Simulation summary

Crystal  Case  Method  Remark  Result  expt.
MoWS₃Se  Sc replacing Mo in a sheet, x_Sc = 25%  HSE06  doubtful: the moment doesn't fit the electron count, so bands are partly filled on this k-mesh  theoretical max. energy gap near E_F 0.814 eV; theoretical occupied-unoccupied gap 0.000 eV; total spin moment per cell 0.504 μ_B; largest local spin magnetic moment μ_spin 0.210 μ_B  -
zinc-blende SiGe  P replacing Si, on 1 of 16 sublattice sites  PBE  -  theoretical max. energy gap near E_F 0.378 eV; theoretical occupied-unoccupied gap 0.000 eV  Si0.5Ge0.5 (alloy, amorphous): optical gap = 1.43 eV (film, hydrogenated a-Si,Ge:H, about 50 at.% Ge, magnetron sputtered, Tauc plot)